atomic F adsorbed on Si(111), with one CH3 on each top Si atom, coverage of 0.87 nm⁻² | r²SCAN+rVV10 (remark: a bond of the surface opens) | shortest F(adsorbate)-Si(surface) bond length 1.67 Å